DFT-HSE06 run on K3TbCl6 in P21/c (remark: with a line 85% as strong at 135 cm⁻¹) finished: position of the strongest Raman peak (HSE06) = 262 cm⁻¹
DFT-HSE06 run on Cd3Nb2O8 in Cmce (remark: with a line 86% as strong at 279 cm⁻¹) finished: position of the strongest Raman peak (HSE06) = 865 cm⁻¹